{"compound": "Pb2SeS", "space_group": "P4/mmm", "method": "PBEsol", "highest zone-centre vibration of the computed cell [cm⁻¹]": 108.8}
{"compound": "Y2Sc6AlInN10", "space_group": "P1", "method": "vdW-DF-C09", "calculated band gap [eV]": 0.41}
{"compound": "In4Sb2AsP", "space_group": "P-42m", "method": "PBE", "remark": "doubtful", "elastic Debye temperature [K]": 202.1}
{"compound": "SnHfS3", "space_group": "Pnma", "method": "PBEsol", "calculated band gap [eV]": 0.81}
{"compound": "TiMo3N4", "space_group": "P-6m2", "system": "neutral nitrogen vacancy (next to 6 Mo), (0001)-oriented, in-plane biaxial strain of +1.5%, supercell size 32 atoms", "method": "PBE", "mean outward shift of the defect site's first shell of neighbours [Å]": 0.014, "largest shift of a host atom [Å]": 0.068}
{"compound": "SnSi", "system": "thin film exposing the (100) face, slab thickness of about 11 Å", "method": "PBE+rVV10L", "density of states within about 0.2 eV of the Fermi level [states/eV per atom]": 0.431}
{"compound": "orthorhombic ZnSiN2", "system": "(100) face, 7.9 Å thick layer", "method": "r²SCAN", "ionization potential [eV]": 5.69}
{"compound": "CSi9", "space_group": "I-4m2", "system": "neutral lithium interstitial defect, supercell size: 50 atoms", "method": "r²SCAN", "density of states within about 0.4 eV of the Fermi level [states/eV per atom]": 0.083}
{"compound": "TiTaCN", "space_group": "R3m", "system": "bismuth replacing tantalum, 1 in every 7 substituted", "method": "r²SCAN", "substitution energy [eV]": 7.56}
{"compound": "CoNiAl2", "space_group": "P4/mmm", "method": "MEAM (force field)", "remark": "doubtful: it relaxed to a cell whose proportions differ from the given one's by over 8%", "volume [Å³ per atom]": 11.8}
{"compound": "PtS2", "space_group": "P-3m1", "system": "nanosheet, 3 monolayers", "method": "HSE06", "ionization potential [eV]": 5.82}
{"compound": "Ir2NiSi6", "space_group": "I4/mmm", "system": "(100) surface, 7.9 Å film", "method": "r²SCAN", "work function [eV]": 4.97}
{"compound": "Hf6ZrN7", "space_group": "C2/m", "system": "chlorine replacing nitrogen (site 1 of 4), dopant: Cl, 7.14%", "method": "LAK", "density of states within about 0.4 eV of the Fermi level [states/eV per atom]": 0.275}
{"compound": "BaSrF4", "space_group": "P4/nmm", "system": "(100) face, 6.3 Å thick layer", "method": "PBEsol", "electron affinity [eV]": 0.88}
{"compound": "Au2CuIn", "space_group": "P4/mmm", "system": "neutral antisite indium on the gold sublattice, 32-atom supercell at +1% equibiaxial strain parallel to (001), pure elements as reservoirs", "method": "MACE-MPA-0 (machine-learned potential)", "defect formation energy [eV]": 0.43}
{"compound": "CdHgTe2", "space_group": "R3m", "method": "PBE", "calculated gap between filled and empty levels [eV]": 0.000}
{"compound": "BiSbTe3", "space_group": "R3m", "system": "nanosheet, 2 monolayers", "method": "PBEsol+D3(BJ)", "remark": "doubtful", "ionization potential [eV]": 4.91}
{"compound": "ScAgP2S6", "space_group": "P-31c", "system": "nanosheet, 2 monolayers", "method": "r2SCAN+D3(BJ)", "remark": "doubtful", "hole mass (harmonic mean over directions) [m_e]": 2.405}
{"compound": "W4Mo", "space_group": "Fmmm", "method": "PBE", "calculated band gap [eV]": 0.00}
{"compound": "Al3As3N8", "space_group": "Pm", "method": "PBE", "lattice constant a [Å]": 7.837, "lattice constant b [Å]": 3.078, "lattice constant c [Å]": 7.910}
{"compound": "Co2B", "space_group": "I4/mcm", "system": "(101) face, 4.8 Å thick layer", "method": "PBEsol", "mean distance to the nearest neighbour [Å]": 2.048, "distance between the film's outermost nuclei [Å]": 3.509, "shortest distance between two atoms [Å]": 2.021}
{"compound": "2H-SiC", "space_group": "P63mc", "system": "(10-10) surface, 8.0 Å film, hydrogen-capped", "method": "r²SCAN", "ionization potential [eV]": 5.19}
{"compound": "KO3Br", "space_group": "R3m", "system": "(11-20) face, 5.9 Å thick layer", "method": "PBE+D4", "surface energy [J/m²]": 0.23}
{"compound": "La2LuAlO6", "space_group": "C2/m", "method": "PBEsol", "volume [Å³ per atom]": 12.6}
{"compound": "KAlF4", "space_group": "I-4m2", "system": "(100) face, 18.3 Å thick layer", "method": "PBEsol", "electron affinity [eV]": 2.60}
{"compound": "TaNbMoWAs8", "space_group": "Cm", "method": "r²SCAN", "density [g/cm³]": 9.079, "mean distance to the nearest neighbour [Å]": 2.579, "lattice constant a [Å]": 13.61, "lattice constant b [Å]": 3.381, "lattice constant c [Å]": 9.224, "β of the conventional cell [°]": 96.67}
{"compound": "YNi2Si2", "space_group": "I4/mmm", "system": "(100) face, 7.9 Å thick layer", "method": "PW91", "density of states within about 0.2 eV of the Fermi level [states/eV per atom]": 0.685}
{"compound": "MgZnO2", "space_group": "R-3m", "system": "indium replacing zinc, +1% biaxial strain in the (0001) plane (cubic {111}), 1 in 7 substituted", "method": "PBEsol+U", "calculated widest gap near the Fermi level [eV]": 1.988, "calculated gap between filled and empty levels [eV]": 0.000, "measured": "Mg0.5Zn0.5O (alloy): band gap = 4.5 eV (film)"}
{"compound": "In3PAs2", "space_group": "P3m1", "method": "PBE", "energy of formation [eV per atom]": -0.23}
{"compound": "CdHg2Te3", "space_group": "C2", "system": "gallium replacing mercury, 1 in every 8 substituted", "method": "PET-OMat-S (machine-learned potential)", "substitution energy [eV]": -0.02}
{"compound": "CoNiSi4", "space_group": "P4/mmm", "system": "neutral antisite nickel on the cobalt sublattice, 24-atom cell, chemical potentials of the pure elements", "method": "PET-OMat-S (machine-learned potential)", "defect formation energy [eV]": 0.36}
{"compound": "Ag3In", "space_group": "P-3m1", "system": "(10-10) surface, 7.8 Å film", "method": "LDA", "density of states within about 0.2 eV of the Fermi level [states/eV per atom]": 0.329}